Calculated properties

At the GGA-PBE level, an In-for-Si substitution (In_Si) in ordered Ge1.5Si1.5N4 (P-6, No. 174) (1 in 6) (remark: doubtful) shows a M_tot per cell of 0.408 μB and a maximum atom-resolved spin moment of 0.098 μB. At the PBE+D3(BJ) level, an I-for-Se substitution (I_Se) (site 3 of 5) in ordered WSe1.25Te0.75 (P3m1, No. 156) (20% I) (remark: doubtful) shows a M_tot per cell of 0.110 μB and a maximum atom-resolved spin moment of 0.070 μB. At the GGA-PBE level, the neutral La vacancy (V_La) in La2PbSnO6 (R-3, No. 148) (30-atom cell) (remark: doubtful) shows a M_tot per cell of 0.121 μB and a maximum atom-resolved spin moment of 0.025 μB. At the GGA-PBEsol level, a N-for-O substitution (N_O) (site 1 of 2) in TiO2 (Imma, No. 74) (under +3% of biaxial strain in the (100) plane, 12.5% N) shows a M_tot per cell of 1 μB and a maximum atom-resolved spin moment of 0.513 μB. At the PBEsol0 level, neutral antisite Te on the Ga sublattice (Te_Ga) in LaGaTe3 (P3m1, No. 156) (35-atom cell) shows a M_tot per cell of 1 μB and a maximum atom-resolved spin moment of 0.299 μB. According to GGA-PBEsol, the neutral Ge vacancy (V_Ge) (site 2 of 2) in ordered Sn0.25Ge0.75O2 (Immm, No. 71) (36-atom cell) has a M_tot per cell of 3.926 μB and a maximum atom-resolved spin moment of 0.348 μB. At the r²SCAN level, a Fe-for-Sn substitution (Fe_Sn) (site 2 of 2) in SnC (P6_3mc, No. 186) (1 in 16) (remark: doubtful) shows a M_tot per cell of 4 μB. At the rVV10 level, Fe substituting for Mo (site 1 of 3) in WMo3S4Te4 (P3m1) (1 in 9) (remark: doubtful: the moment doesn't fit the electron count, so bands are partly filled on this k-mesh) shows a M_tot per cell of 1.8 μB and a maximum atom-resolved spin moment of 1.426 μB. At the r²SCAN level, Hg substituting for Sc in YScAl2O6 (R3) (1 in 4) shows a M_tot per cell of 1 μB and a maximum atom-resolved spin moment of 0.149 μB. At the GGA-PBEsol level, a neutral N interstitial (N_i) in ScIn2AlN4 (Cmmm, No. 65) (32-atom cell) (remark: doubtful) shows a M_tot per cell of 0.495 μB and a maximum atom-resolved spin moment of 0.061 μB. According to HSE, neutral Li at an interstitial site (Li_i) in SiO2 (P6_322, No. 182) (36-atom cell) (remark: doubtful) has a M_tot per cell of 0.250 μB and a maximum atom-resolved spin moment of 0.021 μB. At the GGA-PBEsol level, a neutral Ba vacancy in BaZrO3 (I4/mcm) (30-atom cell) (remark: doubtful) shows a M_tot per cell of 1.908 μB. At the r2SCAN+D3(BJ) level, a S-for-As substitution (S_As) (site 5 of 6) in Ga2AlAs3 (Cm, No. 8) (8.33% S) (remark: doubtful) shows a M_tot per cell of 0.000 μB and a maximum atom-resolved spin moment of 0.000 μB. At the PBE+D3(BJ) level, neutral antisite Te on the Cu sublattice (Te_Cu) in RbLiCu2Te2 (P-3m1, No. 164) (24-atom cell) (remark: doubtful: the moment doesn't fit the electron count, so bands are partly filled on this k-mesh) shows a M_tot per cell of 0.522 μB and a maximum atom-resolved spin moment of 0.073 μB. According to LDA, an In-for-Pb substitution (In_Pb) in ScPb2TaO6 (Amm2, No. 38) (1 in 6) (remark: doubtful: the moment doesn't fit the electron count, so bands are partly filled on this k-mesh) has a M_tot per cell of 0.666 μB and a maximum atom-resolved spin moment of 0.336 μB. At the HSE level, neutral antisite Zn on the Te sublattice (Zn_Te) in wurtzite ZnTe (36-atom cell) shows a M_tot per cell of 2 μB and a maximum atom-resolved spin moment of 0.229 μB. At the GGA-PBEsol level, a Cu-for-Zn substitution (Cu_Zn) in α-PbO2-type ZnF2 (12.5% Cu) shows a M_tot per cell of 1 μB and a maximum atom-resolved spin moment of 0.719 μB. At the PBE+D3 level, a Sb-for-Se substitution (Sb_Se) (site 2 of 2) in In4TeSe2S (P3m1, No. 156) (1 in 8) (remark: doubtful) shows a M_tot per cell of 0.451 μB and a maximum atom-resolved spin moment of 0.038 μB. At the rev-vdW-DF2 level, an In-for-Pb substitution (In_Pb) in PbZnS2 (R-3m, No. 166) (under -4.5% of biaxial strain in the (0001) plane (on the ordered crystal's own axes), 1 in 8) (remark: doubtful: the moment doesn't fit the electron count, so bands are partly filled on this k-mesh) shows a M_tot per cell of 0.610 μB and a maximum atom-resolved spin moment of 0.032 μB. According to LDA, a Cl-for-S substitution (Cl_S) (site 4 of 4) in HfZrS2TeSe (Pm, No. 6) (1 in 8) (remark: doubtful) has a M_tot per cell of 0.266 μB and a maximum atom-resolved spin moment of 0.062 μB. According to rev-vdW-DF2, neutral H at an interstitial site (H_i) in BN (Fmm2, No. 42) (24-atom cell) (remark: doubtful: the moment doesn't fit the electron count, so bands are partly filled on this k-mesh) has a M_tot per cell of 0.594 μB and a maximum atom-resolved spin moment of 0.046 μB. According to GGA-PBE, the neutral Zr vacancy (V_Zr) (site 1 of 2) in Zr2GeSiO8 (I-4, No. 82) (24-atom cell) has a M_tot per cell of 3.999 μB and a maximum atom-resolved spin moment of 0.631 μB. According to GGA-PBEsol, the neutral Au vacancy (V_Au) in CsAuSe (Cmcm, No. 63) (24-atom cell) (remark: doubtful) has a M_tot per cell of 0.249 μB and a maximum atom-resolved spin moment of 0.032 μB. According to GGA-PBE, the neutral Sc vacancy (V_Sc) (site 1 of 3) in Sc5InN6 (P2/m, No. 10) (24-atom cell) (remark: doubtful) has a M_tot per cell of 0.351 μB and a maximum atom-resolved spin moment of 0.088 μB.